Calculated properties

Within PET-OMat-S (machine-learned potential), Cu3K3As2 (R-3m) is found to have an atomic volume of 25 Å3/atom. Within DFT (r2SCAN), CsLiSeO4 (F-43m) is found to have a theoretical VBM–CBM gap of 4.9 eV. Within PET-MAD-S 1.6+D3(BJ) (machine-learned potential), monoclinic aluminium niobate (-1% isotropic strain within the (001) plane) is found to have an atomic volume of 12 Å3/atom. Within SCAN, LiCsSe (P4/nmm) is found to have a formation energy per atom of -1.4 eV atom⁻¹. Within MACE-MPA-0+D3(BJ) (machine-learned potential), silver bismuth disulfide (P-4m2) (lattice fixed to that of AgInS2) is found to have a minimum optical phonon frequency ω_min at the Γ point (imaginary modes negative) of -72.62 1/cm. HfGeO4 (I41/a) (+2.4% uniaxial strain along [100]) was studied in DFT-LDA, where its theoretical VBM–CBM gap equals 3.9 eV. Within DD-RSH-CAM, cesium hexafluoronickelate(IV) (Fm-3m) is found to have a theoretical E_g (direct) of 8.442 eV. Li2SiSSe2 (Imm2) (on the lattice of Li2GeSSe2) was studied in hybrid DFT (HSE06), where its theoretical E_g (direct) equals 1.354 eV. Ag2InAu (P4/mmm) was studied in DFT (PBEsol), where its atomic volume equals 18 Å3/atom. InNi2Zn (P4/mmm) was studied in HSEsol, where its D(E) averaged from about 0.2 eV below to about 0.2 eV above E_F equals 0.438 states/eV per atom, its mean magnitude of the group velocity on the Fermi surface equals 6.120 10⁵ m/s, its G_Hill equals 40.62 GPa, its Hill-averaged Young's modulus equals 112.1 GPa, its Voigt-Reuss-Hill Poisson ratio ν_VRH equals 0.380 and its v_L (polycrystal) equals 4.708 km/s. ordered Ca3Si0.5Ge0.5O (Imm2) was studied in SevenNet-0 (machine-learned potential), where its formation energy per atom equals -1.5 eV atom⁻¹. Within DFT (r2SCAN), Ta4N3 (I4/mmm) (remark: without LO-TO splitting) is found to have a highest-frequency Γ mode without LO–TO splitting of 641 1/cm. Ag3Pt2 (R-3m) was studied in PET-OMat-S (machine-learned potential), where its formation energy per atom equals -0.1 eV atom⁻¹. AuCu5 (P-62m) was studied in MS-B86bl, where its D(E) averaged from about 0.2 eV below to about 0.2 eV above E_F equals 0.314 states/eV per atom. Within vdW-DF3-opt1, dinickel germanide (P6_3/mmc) (-1% isotropic strain within the (11-20) plane) is found to have a D(E) averaged from about 0.2 eV below to about 0.2 eV above E_F of 0.597 states/eV per atom. Sn4PdCo (P4/mmm) was studied in DFT (r2SCAN) (remark: without LO-TO splitting), where its highest-frequency Γ mode without LO–TO splitting equals 187 1/cm. Within hybrid DFT (HSE06), ZnNbSc2 (P4/mmm) (-3.6% isotropic strain within the (100) plane) is found to have an atomic volume of 19 Å3/atom. ordered Mg0.5Hg0.5S0.75Se0.25 (R3m) was studied in DFT (PBEsol), where its G_Hill equals 15.73 GPa, its Hill-averaged Young's modulus equals 43.10 GPa, its C11 equals 84.20 GPa, its C12 equals 46.12 GPa and its C13 equals 38.56 GPa. ordered Sc0.6Ga0.4N (C2/m) was studied in DFT (PBEsol), where its formation energy per atom equals -1.3 eV atom⁻¹. CuAuBa2 (Amm2) was studied in DFT (PBEsol), where its bulk modulus K equals 27 GPa. ZnCd5SSe5 (R3) was studied in hybrid DFT (HSE06), where its theoretical VBM–CBM gap equals 1.8 eV. Within HSEsol, AlAuLiCa (Cmc2_1) is found to have a D(E) averaged from about 0.2 eV below to about 0.2 eV above E_F of 0.348 states/eV per atom. In6Zn3Hf2La (C2/m) was studied in PET-MAD-S 1.6 (machine-learned potential), where its atomic volume equals 21 Å3/atom. MoTa3N2 (P3m1) was studied in DFT (PBEsol), where its minimum optical phonon frequency ω_min at the Γ point (imaginary modes negative) equals 57.31 1/cm, its e-ph resistivity at 300 K (I ∥ ab) equals 35.43 μΩ·cm, its phonon-limited resistivity along the c axis at 300 K equals 36.43 μΩ·cm, its total EPC strength λ equals 0.943 and its electron MFP at 300 K equals 2.940 nm.